Calculated properties

Task: estimate the rVV10 result for MnIrO4 (P2/m) (-1% biaxial strain in the (100) plane).
Answer: net magnetic moment μ 0.37 μB/atom

Task: estimate the AM05 result for GaNa$_{3}$I$_{4}$ (I4/mmm, No. 139) (+1.5% [110] uniaxial strain).
Answer: mean atomic volume 34.8 A^3/atom

Task: estimate the r2SCAN result for Ni$_{2}$PdCo$_{3}$Fe$_{2}$ (Cmmm, No. 65).
Answer: formation energy per atom -0.06 eV per atom

Task: estimate the HSE06 result for LaCuAuSn2 (I-4m2).
Answer: frequency of the lowest Γ-point optical mode (negative values denote imaginary frequencies) -34.86 cm⁻¹

Task: estimate the r²SCAN+SOC result for MgZn3Se4 (P-43m).
Answer: mean atomic volume 23.6 A^3/atom

Task: estimate the GFN1-xTB (tight binding) result for ordered NbMo$_{0.5}$W$_{0.5}$Se$_{4}$ (Pm, No. 6) (biaxial ε$_{∥}$ = +2%, (001) plane) (remark: doubtful: it relaxed to a cell whose proportions differ from the given one's by over 8%).
Answer: mean density of states in a window of roughly ±0.4 eV centred on E$_{F}$ 0.578 states/eV per atom, total energy per atom referenced to zero strain 6.733 meV/atom and mean biaxial stress (tension positive) 2.788 GPa

Task: estimate the HSE06 result for SnZn$_{6}$Sc$_{6}$Si$_{2}$ (C2/m, No. 12).
Answer: mean density of states in a window of roughly ±0.4 eV centred on E$_{F}$ 0.512 states/eV per atom

Task: estimate the r2SCAN result for PbGe2SSe2 (Imm2) (at 2 GPa).
Answer: lattice parameter a 3.931 Å, unit cell dimension b 5.705 Å, lattice parameter c 12.70 Å, volumetric mass density 6.324 g/cm3, average nearest-neighbor distance 2.660 Å and distance from sulfur to the closest atom in its first coordination shell 2.754 Å

Task: estimate the PBEsol result for Ti$_{2}$CN (P$\bar{3}$m1, No. 164).
Answer: mean atomic volume 9.7 A^3/atom

Q: What does PBEsol+DMFT give for Fe4CoPdAu2 (I4/mmm)?
A: The largest long-lived d-shell local moment in the paramagnetic state is 2.510 Bohr magnetons and the max. instantaneous d moment is 2.736 Bohr magnetons.

Task: estimate the AM05 result for Ta3Au2 (I4/mmm).
Answer: computed electronic band gap 0.00 eV

Q: What does PBEsol give for GaAu$_{2}$Sc$_{3}$ (P4/mmm, No. 123)?
A: The incompressibility is 105 GPa.

Q: What does PBEsol give for Hf2Ti2BiSb (I4mm)?
A: The incompressibility is 123 GPa.

Task: estimate the HSE06 result for SnHgF$_{6}$ (R$\bar{3}$, No. 148) (using the HgVF$_{6}$ cell parameters).
Answer: computed direct gap E$_{g}$,dir 4.507 eV

Task: estimate the rev-vdW-DF2 result for Al$_{5}$CuRh$_{4}$ (P4/mmm, No. 123).
Answer: optical reflectivity at a wavelength of 589 nm 53.48 %, real refractive index (589 nm) 2.388, extinction coefficient at 589 nm 3.009, real refractive index (193 nm) 2.023 and extinction coefficient at 193 nm 1.841

Task: estimate the PBEsol result for YInGaScN$_{4}$ (Pm, No. 6).
Answer: incompressibility 137 GPa

Q: What does PBEsol give for MnVSrP$_{2}$ (I$\bar{4}$m2, No. 119) (remark: doubtful)?
A: The mean density of states in a window of roughly ±0.2 eV centred on E$_{F}$ is 0.607 states/eV per atom, the spin polarization around the Fermi energy is -29.58 %, the maximum local spin moment is 2.064 Bohr magnetons, the magnetocrystalline anisotropy K per atom (K > 0 for an easy axis) is 0.037 meV/atom, the volumetric magnetocrystalline anisotropy K$_{mc}$ (positive for easy axis, negative for easy plane) is 0.341 MJ/m³ and the m$_{L}$ (most magnetic element) is 0.023 Bohr magnetons.

Q: What does r2SCAN give for Co$_{2}$CrGe (P4/mmm, No. 123) (biaxial ε$_{∥}$ = -1.6%, (110) plane)?
A: The mean density of states in a window of roughly ±0.2 eV centred on E$_{F}$ is 0.420 states/eV per atom, the average v$_{F}$ is 2.980 10⁵ m/s, the spin polarization around the Fermi energy is 88.50 %, the maximum local spin moment is 2.305 Bohr magnetons, the total energy per atom referenced to zero strain is 5.401 meV/atom and the mean biaxial stress (tension positive) is -4.524 GPa.

Task: estimate the vdW-DF-cx result for Pb$_{2}$Cd$_{3}$Se$_{5}$ (Imm2, No. 44) (remark: doubtful: it relaxed to a cell whose proportions differ from the given one's by over 8%).
Answer: mean atomic volume 31.3 A^3/atom

Task: estimate the vdW-DF2 result for MgLi$_{2}$I$_{4}$ (Cmmm, No. 65).
Answer: formation energy per atom -1.68 eV per atom

Task: estimate the HSE06 result for R-phase bismuth ferrite (strained +3.6% in shear between [1$\bar{1}$00] and [11$\bar{2}$0]) (remark: doubtful).
Answer: directionally averaged hole effective mass (harmonic mean) 1.771 m_e

Q: What does r²SCAN+D3(BJ)+SOC give for C$_{14}$H$_{10}$Cl$_{4}$FeO$_{2}$S$_{7}$ (P$\bar{1}$, No. 2)?
A: The maximum local spin moment is 3.893 Bohr magnetons and the maximum magnitude of the site-projected orbital moment is 0.025 Bohr magnetons.

Task: estimate the HSE06 result for AlNiPdHf (F$\bar{4}$3m, No. 216).
Answer: formation energy per atom -0.76 eV per atom

Q: What does PBEsol give for ordered GaP$_{0.5}$As$_{0.5}$ (P3m1, No. 156) (using the In$_{2}$PAs cell parameters) (remark: without LO-TO splitting)?
A: The maximum zone-center phonon frequency (no LO-TO splitting) is 280 cm⁻¹.